Computed values

Formula & Functional & Remark & Result \\
\hline
glassy La2O3–HfO2–Ta2O5 (26.7 mol% La2O3, 51.9 mol% HfO2, 21.5 mol% Ta2O5) & DFT (r2SCAN) & a learned potential made the glass & static relative permittivity 19.978 \\
glassy Al0.51Mg0.29Y0.2O1.14N0.14 & r2SCAN+rVV10 & a learned potential made the glass; this method failed its lab check; its conductivities tend to be low & κ_AF at 100 K 0.496 W m-1 K-1; κ_AF at 150 K 0.751 W m-1 K-1; κ_AF at 200 K 0.937 W m-1 K-1; κ_AF at 250 K 1.07 W m-1 K-1; κ_AF at 400 K 1.28 W m-1 K-1; κ_AF at 500 K 1.35 W m-1 K-1 \\